Formula	Symmetry	Functional	Cell volume per atom [Å³/atom]
NiAs-type IrSb	-	r2SCAN+rVV10	19
BiIn28Ga3O48	P-1	DFT-r2SCAN	13